Compound & Symmetry & Case & Functional & Remark & Surface formation energy [J/m²] \\
\hline
monoclinic Bi$_{3}$AsTe$_{3}$(1 0 1) surface & #11 & - & r2SCAN+rVV10 & - & 0.2 \\
In3AsTe3 & Cm & (001) surface & r2SCAN+rVV10 & may be polar & 0.5 \\